Formula, System, Theory, Remark, Result
amorphous Ga-Zn oxide (Ga:Zn = 1:5), "O atom (neighbours Zn at 1.95 Å (which has 3 O), Zn at 1.96 Å (4 O), Zn at 2.10 Å (4 O), Zn at 2.17 Å (5 O); 2.36 Å from the defect) at an O vacancy (charge +1; the missing O was bonded to 1 Ga and 2 Zn; nearest metals Zn at 1.5 Å, Zn at 1.8 Å, Ga at 2.9 Å, Zn at 3.0 Å and Zn at 3.5 Å)", HSE06 on r2SCAN geometries, a learned potential made the glass; it may ionize in a larger cell; this form is never the stable one in HSE06, atomic s spin population ρ_s in the PAW sphere 0.008 electrons; atomic p spin population (PAW sphere) 0.052 electrons
amorphous In-Zn mixed oxide with a molar In-to-Zn ratio of 1:2, "Zn atom (neighbours O at 1.94, 1.97, 2.00 and 2.14 Å; H at 1.97 Å; nearest metal Zn at 2.86 Å; 1.97 Å from the defect) at interstitial H (charge 0; as H on metal; nearest metals Zn at 1.8 Å, Zn at 2.0 Å, In at 2.2 Å, Zn at 3.1 Å and Zn at 3.1 Å)", LAK on r2SCAN geometries, a learned potential made the glass; the structure isn't a minimum in HSE06; this form is never the stable one in HSE06, atomic s spin population ρ_s in the PAW sphere -0.007 electrons; atomic p spin population (PAW sphere) -0.006 electrons; atomic d spin population ρ_d within the PAW radius 0.028 electrons
amorphous In-Ga-Zn oxide (In:Ga:Zn = 1:3:2), "H atom (neighbours Zn at 1.75 Å (which has 4 O); nearest O at 2.31 and 2.40 Å) with the most spin in its sphere at interstitial H (charge 0; as H on metal; nearest metals Zn at 1.7 Å, Ga at 2.8 Å, Ga at 2.8 Å, Zn at 3.0 Å and Zn at 3.1 Å)", HSE06 on r2SCAN geometries, a learned potential made the glass; the structure isn't a minimum in HSE06; this form is never the stable one in HSE06, atomic s spin population ρ_s in the PAW sphere 0.288 electrons
amorphous Ga-Zn oxide (Ga:Zn = 1:1), "Ga atom (neighbours O at 1.92, 1.96, 2.02, 2.08, 2.10 and 2.21 Å; nearest metal Zn at 2.96 Å; 4.66 Å from the defect) at an O vacancy (charge +1; the missing O was bonded to 1 Ga and 2 Zn; nearest metals Zn at 1.7 Å, Ga at 1.9 Å, Zn at 2.1 Å, Ga at 3.1 Å and Ga at 3.4 Å)", r²SCAN, a learned potential made the glass; this form is never the stable one in HSE06, atomic s spin population ρ_s in the PAW sphere 0.001 electrons; atomic p spin population (PAW sphere) 0.001 electrons; atomic d spin population ρ_d within the PAW radius 0.000 electrons
amorphous Ga-Zn mixed oxide with a molar Ga-to-Zn ratio of 5:1, "Ga atom (neighbours O at 1.85, 1.92, 1.93, 1.98 and 2.02 Å; nearest metal Ga at 2.79 Å; 4.83 Å from the defect) at an O vacancy (charge +1; the missing O was bonded to 3 Ga and 1 Zn; nearest metals Ga at 1.6 Å, Ga at 1.9 Å, Zn at 2.6 Å, Ga at 2.8 Å and Ga at 3.6 Å)", r²SCAN, a learned potential made the glass; this form is never the stable one in HSE06, atomic s spin population ρ_s in the PAW sphere 0.001 electrons; atomic p spin population (PAW sphere) 0.001 electrons; atomic d spin population ρ_d within the PAW radius 0.001 electrons
amorphous In-Ga mixed oxide with a molar In-to-Ga ratio of 1:5, "Ga atom (neighbours O at 1.84, 1.84, 1.85 and 1.90 Å; nearest metal Ga at 3.17 Å; 4.08 Å from the defect) at an O vacancy (charge +1; the missing O was bonded to 3 Ga; nearest metals Ga at 1.6 Å, Ga at 1.8 Å, Ga at 2.1 Å, Ga at 3.2 Å and Ga at 3.9 Å)", HSE06 on r2SCAN geometries, a learned potential made the glass; this form is never the stable one in HSE06, atomic s spin population ρ_s in the PAW sphere 0.003 electrons; atomic p spin population (PAW sphere) 0.005 electrons; atomic d spin population ρ_d within the PAW radius 0.001 electrons
amorphous Ga2O3, "Ga atom (neighbours O at 1.83, 1.85, 1.86 and 1.87 Å; nearest metal Ga at 3.09 Å; 4.55 Å from the defect) at an O vacancy (charge +1; the missing O was bonded to 3 Ga; nearest metals Ga at 1.6 Å, Ga at 1.9 Å, Ga at 2.3 Å, Ga at 3.0 Å and Ga at 3.7 Å)", r²SCAN, a learned potential made the glass; this form is never the stable one in HSE06, atomic s spin population ρ_s in the PAW sphere 0.003 electrons; atomic p spin population (PAW sphere) 0.003 electrons; atomic d spin population ρ_d within the PAW radius 0.002 electrons
amorphous In-Ga-Zn oxide (In:Ga:Zn = 3:1:2), "In atom (neighbours O at 2.05, 2.06, 2.10 and 2.15 Å; nearest metal Zn at 3.22 Å; 5.03 Å from the defect) at an O vacancy (charge +1; the missing O was bonded to 2 In and 1 Ga; nearest metals In at 1.9 Å, In at 2.1 Å, Ga at 2.3 Å, In at 3.3 Å and In at 3.7 Å)", r²SCAN, a learned potential made the glass; it may ionize in a larger cell; this form is never the stable one in HSE06, atomic s spin population ρ_s in the PAW sphere 0.002 electrons; atomic p spin population (PAW sphere) 0.001 electrons; atomic d spin population ρ_d within the PAW radius 0.000 electrons
amorphous InGaZnO₄ with a low mass density of 4.75 g cm⁻³, "In atom (neighbours O at 2.07, 2.16, 2.16, 2.25 and 2.25 Å; nearest metal Ga at 2.97 Å; 2.15 Å from the defect) at an O vacancy (charge +1; the missing O was bonded to 3 In; nearest metals In at 1.8 Å, In at 2.0 Å, In at 2.2 Å, Zn at 3.2 Å and Zn at 3.4 Å)", r²SCAN, a learned potential made the glass; this form is never the stable one in HSE06, atomic s spin population ρ_s in the PAW sphere 0.005 electrons; atomic p spin population (PAW sphere) 0.003 electrons; atomic d spin population ρ_d within the PAW radius 0.004 electrons
amorphous In-Ga-Zn-O (In:Ga:Zn = 2:1:1), "Zn atom (neighbours O at 1.93, 1.93, 1.94 and 2.05 Å; H at 1.69 Å; nearest metal Zn at 2.74 Å; 1.69 Å from the defect) at interstitial H (charge 0; as H on metal; nearest metals Zn at 1.7 Å, In at 2.1 Å, Zn at 2.6 Å, In at 2.8 Å and In at 3.0 Å)", HSE06 on r2SCAN geometries, a learned potential made the glass; the structure isn't a minimum in HSE06; this form is never the stable one in HSE06, atomic s spin population ρ_s in the PAW sphere -0.011 electrons; atomic p spin population (PAW sphere) -0.005 electrons; atomic d spin population ρ_d within the PAW radius 0.094 electrons
amorphous In-Ga-Zn-O (In:Ga:Zn = 5:1:6), "In atom (neighbours O at 2.14, 2.14, 2.16, 2.25 and 2.31 Å; nearest metal In at 3.29 Å; 4.64 Å from the defect) at an O vacancy (charge +1; the missing O was bonded to 1 In, 1 Ga and 2 Zn; nearest metals Ga at 1.6 Å, In at 2.1 Å, Zn at 2.2 Å, Zn at 2.9 Å and Zn at 2.9 Å)", r²SCAN, a learned potential made the glass; it may ionize in a larger cell; this form is never the stable one in HSE06, atomic s spin population ρ_s in the PAW sphere 0.002 electrons; atomic p spin population (PAW sphere) 0.000 electrons; atomic d spin population ρ_d within the PAW radius 0.000 electrons
amorphous Ga-Zn mixed oxide with a molar Ga-to-Zn ratio of 2:1, "Zn atom (neighbours O at 1.92, 1.97, 2.00 and 2.02 Å; nearest metal Zn at 3.08 Å; 4.44 Å from the defect) at an O vacancy (charge +1; the missing O was bonded to 2 Ga and 1 Zn; nearest metals Ga at 1.9 Å, Zn at 2.3 Å, Ga at 2.4 Å, Ga at 2.9 Å and Ga at 3.3 Å)", HSE06 on r2SCAN geometries, a learned potential made the glass; this form is never the stable one in HSE06, atomic s spin population ρ_s in the PAW sphere 0.005 electrons; atomic p spin population (PAW sphere) 0.003 electrons; atomic d spin population ρ_d within the PAW radius 0.001 electrons
amorphous In-Ga mixed oxide with a molar In-to-Ga ratio of 2:1, "O atom (neighbours In at 2.17 Å (which has 5 O), In at 2.18 Å (6 O), In at 2.22 Å (5 O), In at 2.29 Å (6 O); 3.82 Å from the defect) at an O vacancy holding one H (charge 0; as H on metal; the missing O was bonded to 2 In and 1 Ga; nearest metals In at 1.9 Å, In at 2.0 Å, Ga at 2.7 Å, In at 3.4 Å and In at 3.6 Å)", LAK on r2SCAN geometries, a learned potential made the glass; it may ionize in a larger cell; this form is never the stable one in HSE06, atomic s spin population ρ_s in the PAW sphere 0.007 electrons; atomic p spin population (PAW sphere) 0.066 electrons
amorphous In-Ga-Zn oxide (In:Ga:Zn = 4:2:3), "O atom (neighbours Zn at 1.97 Å (which has 4 O), Zn at 1.99 Å (4 O), In at 2.16 Å (6 O), In at 2.24 Å (6 O); H at 2.16 Å; 2.16 Å from the defect) at interstitial H (charge 0; as H on metal; nearest metals Zn at 1.8 Å, Ga at 2.6 Å, Zn at 2.8 Å, In at 2.8 Å and In at 3.1 Å)", r²SCAN, a learned potential made the glass; the structure isn't a minimum in HSE06; this form is never the stable one in HSE06, atomic s spin population ρ_s in the PAW sphere 0.008 electrons; atomic p spin population (PAW sphere) 0.133 electrons
amorphous In-Ga-Zn-O (In:Ga:Zn = 2:3:1), "O atom (neighbours Ga at 1.84 Å (which has 4 O), Ga at 1.85 Å (4 O), In at 2.16 Å (4 O); 2.43 Å from the defect) at an O vacancy (charge +1; the missing O was bonded to 2 In and 1 Ga; nearest metals In at 2.3 Å, In at 2.4 Å, Ga at 2.9 Å, In at 3.0 Å and Zn at 3.4 Å)", HSE06 on r2SCAN geometries, a learned potential made the glass; it may ionize in a larger cell; this form is never the stable one in HSE06, atomic s spin population ρ_s in the PAW sphere 0.014 electrons; atomic p spin population (PAW sphere) 0.034 electrons
amorphous In-Ga-Zn-O (In:Ga:Zn = 3:1:1), "O atom (neighbours In at 2.12 Å (which has 5 O), In at 2.21 Å (4 O), In at 2.23 Å (6 O), In at 2.24 Å (6 O); 2.43 Å from the defect) at an O vacancy holding one H (charge 0; as H on metal; the missing O was bonded to 2 In, 1 Ga and 1 Zn; nearest metals In at 2.0 Å, In at 2.1 Å, In at 2.5 Å, Zn at 2.6 Å and Ga at 3.2 Å)", LAK on r2SCAN geometries, a learned potential made the glass; this form is never the stable one in HSE06, atomic s spin population ρ_s in the PAW sphere 0.007 electrons; atomic p spin population (PAW sphere) 0.072 electrons